First-principles data

At the DFT (r2SCAN) level, BaPbHf2B4O12 (space group P-1, triclinic) shows a shear modulus of elasticity of 45 GPa and a Young's modulus E of 119 GPa.
At the DFT (r2SCAN) level, WScMgLiN4 (space group Pc, monoclinic) shows a shear modulus of elasticity of 57 GPa and a Young's modulus E of 146 GPa.
At the DFT (r2SCAN) level, Sc2SiBSe (space group P-6m2, hexagonal) shows a shear modulus of elasticity of 91 GPa and a Young's modulus E of 219 GPa.
At the r2SCAN+rVV10 level, Cd4Sb3As (space group P21, monoclinic) shows a shear modulus of elasticity of 22 GPa and a Young's modulus E of 58 GPa.
At the r2SCAN+D4 level, Pt3Te2 (space group R-3m, rhombohedral) shows a shear modulus of elasticity of 16 GPa and a Young's modulus E of 44 GPa.
At the DFT (r2SCAN) level, Al3LaO6 (space group C2/m, monoclinic) shows a shear modulus of elasticity of 85 GPa and a Young's modulus E of 215 GPa.
At the DFT (r2SCAN) level, OsIr (space group Pmma) shows a shear modulus of elasticity of 197 GPa and a Young's modulus E of 509 GPa.
According to r2SCAN+rVV10, In2AsP (space group P3m1, trigonal) has a shear modulus of elasticity of 30 GPa and a Young's modulus E of 79 GPa.
At the r2SCAN+U level, FeO2 (space group I-42d, tetragonal) shows a shear modulus of elasticity of 18 GPa and a Young's modulus E of 42 GPa.
At the DFT (r2SCAN) level, Os2TiHf (space group Fm-3m, cubic) shows a shear modulus of elasticity of 130 GPa and a Young's modulus E of 332 GPa.
At the r2SCAN+rVV10 level, SnBi2AgTlSe2S3 (space group R3m, rhombohedral) shows a shear modulus of elasticity of 20 GPa and a Young's modulus E of 52 GPa.
According to DFT (r2SCAN), CuBa (space group P63/mmc, hexagonal) has a shear modulus of elasticity of 7 GPa and a Young's modulus E of 19 GPa.
At the DFT (r2SCAN) level, Ba2C6F3 (space group P-3m1) shows a shear modulus of elasticity of 61 GPa and a Young's modulus E of 156 GPa.
According to DFT (r2SCAN), NaBO2 (space group R-3c, rhombohedral) has a shear modulus of elasticity of 23 GPa and a Young's modulus E of 60 GPa.
At the r2SCAN+U level, Fe2Sr3TeO9 (space group P-3m1, trigonal) shows a shear modulus of elasticity of 79 GPa and a Young's modulus E of 201 GPa.
At the r2SCAN+rVV10 level, InRbP (space group C2/m, monoclinic) shows a shear modulus of elasticity of 22 GPa and a Young's modulus E of 53 GPa.
According to DFT (r2SCAN), InCd2Ag3 (space group P2/c, monoclinic) has a shear modulus of elasticity of 27 GPa and a Young's modulus E of 73 GPa.
According to r2SCAN+rVV10, SnBiTe (space group P-3m1, trigonal) has a shear modulus of elasticity of 32 GPa and a Young's modulus E of 78 GPa.
At the DFT (r2SCAN) level, AlZr2C MAX phase (space group P63/mmc, hexagonal) shows a shear modulus of elasticity of 98 GPa and a Young's modulus E of 236 GPa.
At the r2SCAN+rVV10 level, CdPtTe2Cl2 (space group P-3m1) shows a shear modulus of elasticity of 15 GPa and a Young's modulus E of 38 GPa.
According to DFT (r2SCAN), TaK2SbO6 (space group P23, cubic) has a shear modulus of elasticity of 50 GPa and a Young's modulus E of 128 GPa.
At the r2SCAN+rVV10 level, CaIn2Se4 (space group Cccm) shows a shear modulus of elasticity of 19 GPa and a Young's modulus E of 48 GPa.
At the DFT (r2SCAN) level, Cs7Pb7O12B (space group R3, rhombohedral) shows a shear modulus of elasticity of 8 GPa and a Young's modulus E of 22 GPa.
At the DFT (r2SCAN) level, CdSrO2 (space group Pmmn, orthorhombic) shows a shear modulus of elasticity of 45 GPa and a Young's modulus E of 119 GPa.
At the DFT (PBEsol) level, Cd17K2 (space group R-3m, rhombohedral) shows a shear modulus of elasticity of 16 GPa and a Young's modulus E of 42 GPa.
According to DFT (r2SCAN), ZnGe2Cl6 (space group P-31m, trigonal) has a shear modulus of elasticity of 7 GPa and a Young's modulus E of 18 GPa.
According to r2SCAN+D4, Y2NBrF (space group P-3m1, trigonal) has a shear modulus of elasticity of 32 GPa and a Young's modulus E of 80 GPa.
According to DFT (r2SCAN), Sc2Te (space group Pnma, orthorhombic) has a shear modulus of elasticity of 42 GPa and a Young's modulus E of 106 GPa.
According to DFT (r2SCAN), SnInTa4B4 (space group P-6m2, hexagonal) has a shear modulus of elasticity of 115 GPa and a Young's modulus E of 289 GPa.
At the r2SCAN+rVV10 level, BiAl2InSb2 (space group Imm2, orthorhombic) shows a shear modulus of elasticity of 26 GPa and a Young's modulus E of 67 GPa.
According to r2SCAN+rVV10, Si13Se2 (space group P-4m2, tetragonal) has a shear modulus of elasticity of 35 GPa and a Young's modulus E of 87 GPa.
According to DFT (r2SCAN), Ir3VMg2 (space group P4/mmm, tetragonal) has a shear modulus of elasticity of 90 GPa and a Young's modulus E of 232 GPa.